Computed values

crystal & space group & system & method & remark & surface formation energy [J m-2] & measured \\
\hline
Co3Cu4 & R3m & (11-20) surface, 5.0 Å film & MEAM (force field) & - & 1.66 & - \\
Ca2 Cu4 Mg1 & I4/mcm, #140 & (101) surface, 12.0 Å slab & HSE06 & doubtful: it includes the strain energy of another functional's geometry & 0.78 & - \\
Gd1 Mn2 Si2 & I4/mmm, #139 & (100) surface, 5.8 Å slab & r²SCAN & doubtful & 1.76 & - \\
Ag2Al3 & R-3m & (0001) surface, 10.8 Å film & OFR2 & doubtful: it includes the strain energy of another functional's geometry & 1.11 & - \\
Ag1 Ni1 O2 & C2/c, #15 & (001) surface, 7.4 Å slab & PET-OMat-S (machine-learned potential) & - & 0.54 & - \\
TiSiGe & P2/c & (001) surface, 4.2 Å film & LDA & doubtful: it includes the strain energy of another functional's geometry & 2.00 & - \\
Cu2 Hf1 & P6/mmm, #191 & (112̄0) surface, 8.4 Å slab & HSE06 & doubtful: it includes the strain energy of another functional's geometry & 1.98 & - \\
Co2 Ni1 Si4 Ti2 & P3̄m1, #164 & (112̄0) surface, 3.8 Å slab & PBEsol & - & 1.95 & - \\
Cl6 Sr1 Th1 & R3̄, #148 & (101̄0) surface, 7.8 Å slab & SOGGA & doubtful: it includes the strain energy of another functional's geometry & 0.08 & - \\
As1 Ga1 In4 Sb4 & Imm2, #44 & (100) surface, 9.0 Å slab & PET-MAD-S 1.6 (machine-learned potential) & - & 0.48 & - \\
Ag1 Co2 Cu1 & R3̄m, #166 & (112̄0) surface, 7.7 Å slab & r²SCAN & - & 1.43 & - \\
LiLa2O3H & Immm & (010) surface, 5.6 Å film & BLYP+D3 & doubtful: it includes the strain energy of another functional's geometry & 1.67 & - \\
4H-Ag & P6₃/mmc, #194 & (101̄1) surface, 9.0 Å slab & MS-PBEl & doubtful: it includes the strain energy of another functional's geometry & 0.89 & Ag (Fm-3m): mean surface energy = 1.14 J/m² (crystal-vapor) \\
CoPtPdNi & I-4m2 & (100) surface, 7.5 Å film & r²SCAN & - & 1.85 & - \\
Fe4 Rh5 Zn1 & P4/mmm, #123 & (110) surface, 8.4 Å slab & HISS & doubtful: it includes the strain energy of another functional's geometry & 2.14 & - \\
HfTiMoPd & P4mm & (110) surface, 6.8 Å film & PBEsol & - & 2.26 & - \\
Ga1 Rh6 Sc5 & Immm, #71 & (001) surface, 6.7 Å slab & MACE-MPA-0 (machine-learned potential) & - & 1.63 & - \\
In3 Pd2 & P3̄m1, #164 & (112̄0) surface, 4.5 Å slab & r²SCAN & - & 0.90 & - \\
Ca2AgGaN & P21/m & (001) surface, 7.4 Å film & N12 & doubtful: it includes the strain energy of another functional's geometry & 0.58 & - \\
Ru2 Ta1 Ti3 & P4/mmm, #123 & (110) surface, 4.3 Å slab & SOGGA & doubtful: it includes the strain energy of another functional's geometry & 2.56 & - \\
Co4 Fe1 Pt5 & Pmmm, #47 & (110) surface, 8.6 Å slab & MACE-MPA-0 (machine-learned potential) & - & 1.79 & - \\
K1 Li1 Sb1 Tl1 & R3m, #160 & (112̄0) surface, 7.1 Å slab & PET-OMAD-S (machine-learned potential) & - & 0.36 & - \\
Au2 Zn3 & Fdd2, #43 & (100) surface, 6.9 Å slab & HSE06 & doubtful: it includes the strain energy of another functional's geometry & 0.67 & - \\
Ag2 Ba2 Co1 O2 Se2 & I4/mmm, #139 & (100) surface, 6.0 Å slab & HSE06 & doubtful: it includes the strain energy of another functional's geometry & 0.73 & - \\